First-principles data

| Crystal | Space group | Case | Theory | Remark | Result |
|---|---|---|---|---|---|
| HfMoN | P4/nmm | - | r2SCAN meta-GGA | - | density of states within about 0.2 eV of the Fermi energy 0.361 states/eV per atom |
| (11-20)-oriented ScRu2CoGa4 surface | R-3m | 6.4 Å film | r²SCAN+rVV10 | - | density of states within about 0.2 eV of the Fermi energy 0.688 states/eV per atom |
| (11-20)-oriented ordered Ba0.5Sr0.5PtGa surface | P-3m1 | 8.7 Å film | r²SCAN+SOC | - | density of states within about 0.2 eV of the Fermi energy 0.617 states/eV per atom |
| (0 0 1)-oriented Rh2Pt3 surface | I4/mmm | 9.7 Å film | r2SCAN meta-GGA | - | density of states within about 0.2 eV of the Fermi energy 1.787 states/eV per atom |
| CoPtCuAl5 | - | (110) slab, about 8 Å thick, with In for the outermost Al | MS-PBEl | - | density of states within about 0.2 eV of the Fermi energy 0.427 states/eV per atom |
| (11-20)-oriented LaCo2 surface | P6/mmm | 5.8 Å film | GGA-PBEsol | - | density of states within about 0.2 eV of the Fermi energy 1.454 states/eV per atom; electron spin polarization in an energy window around E_F -52.90 %; maximum local spin moment 1.296 μ_B |
| TaSiTe | P4/nmm | nanosheet, 1 layer | r²SCAN+rVV10 | - | density of states within about 0.2 eV of the Fermi energy 0.403 states/eV per atom |
| (0 0 1)-oriented Sr5Ca2 surface | C2/c | 15.9 Å film | WC | - | density of states within about 0.2 eV of the Fermi energy 1.270 states/eV per atom |
| (1 1 0)-oriented YSc2Ni3 surface | P4/mmm | 4.5 Å film | HSE12s | - | density of states within about 0.2 eV of the Fermi energy 0.649 states/eV per atom |
| (1 0 0)-oriented FePt2Ni6 surface | C2/m | 7.7 Å film | DFT-LDA | - | density of states within about 0.2 eV of the Fermi energy 1.502 states/eV per atom; electron spin polarization in an energy window around E_F -63.20 %; maximum local spin moment 2.732 μ_B |
| PtAg | - | (10-11) film, about 9 Å thick ({20-21} on the underlying hexagonal axes) | BEEF-vdW | - | density of states within about 0.2 eV of the Fermi energy 0.824 states/eV per atom |
| (1 1 0)-oriented DyHg surface | Pm-3m | 5.2 Å film | GGA-PBEsol | - | density of states within about 0.2 eV of the Fermi energy 4.265 states/eV per atom; electron spin polarization in an energy window around E_F -77.48 %; maximum local spin moment 4.517 μ_B |
| ZrMnRh2 | Fm-3m | (110) surface, 8.9 Å film | HSE06 hybrid DFT | - | density of states within about 0.2 eV of the Fermi energy 0.355 states/eV per atom; electron spin polarization in an energy window around E_F -18.68 %; maximum local spin moment 4.430 μ_B |
| (0 1 0)-oriented Au2SnBi2 surface | P21/m | 8.6 Å film | HSE06 hybrid DFT | doubtful | density of states within about 0.2 eV of the Fermi energy 0.294 states/eV per atom |
| SrCa2Zn2 | Cmmm | - | SCAN+rVV10 | - | density of states within about 0.2 eV of the Fermi energy 0.782 states/eV per atom |
| (0 0 1)-oriented Sc3Au2Ga4 surface | C2/m | 7.3 Å film | GGA-PBEsol | - | density of states within about 0.2 eV of the Fermi energy 0.583 states/eV per atom |